When a Ga dopant on a Pt site (GaPt) in Al2NiPt [I4/mmm] (1 in 8) is calculated with r²SCAN, the unit-cell parameter a is 4.134 Å, the unit-cell edge length c is 12.43 Å, the avg. dopant–NN distance (14 neighbors) is 2.791 Å and the per-atom volume change ΔV/V_0 is 0.383 %.
We ran WC on the (001) surface of TiO2-II [Pbcn] (9.8 Å film) (remark: doubtful: it includes the strain energy of another functional's geometry) and found that its surface energy σ is 1.15 J/m2. When TiO2 (rutile, P42/mnm) is measured, the mean surface energy is 2.2 J/m² (calorimetry).
When CsF4H2K [I422] is calculated with PET-MAD-S 1.6 (machine-learned potential), the ω_max(Γ) of the simulation cell is 1498 cm-1.
When a neutral Al self-interstitial (Al_i) in AlN2Sc [P3m1] (36-atom cell, from the pure elements) is calculated with PET-OMat-S (machine-learned potential), the E_form is 4.53 eV.
When a slab model of the (110) surface of AuInSn2 (about 7 Å thick (on the ordered crystal's own axes)) is calculated with r²SCAN, the calculated band gap E_g is 0.00 eV.
When S3TeW2 [Pmc21] is calculated with r2SCAN+rVV10, the cell volume per atom is 20.1 Å^3/atom.
We ran PBE+D3(BJ) on a 2D slab of S4SnV [P2/m] (2 layers) and found that its work function is 5.96 eV.
We ran SevenNet-0 (machine-learned potential) on Cs2Ni2PdSe4 [C2/m] and found that its shear sound speed (polycrystalline) is 1.057 km s⁻¹ and its elastic-constant Debye temperature T_D is 115.8 K.